First-principles data

Within hybrid DFT (HSE06), a Pt₂Pd₇(112̄0) slab (space group P3̄1m) (film thickness 4.8 Å) is found to have a density of states N(E) averaged over approximately EF ± 0.2 eV of 1.028 states/eV per atom.

A two-dimensional (2D) nanosheet of HfZrSnSe₆ (space group R3) (2 layers thick) was studied in r²SCAN-L, where its CBM depth below vacuum equals 5.55 eV.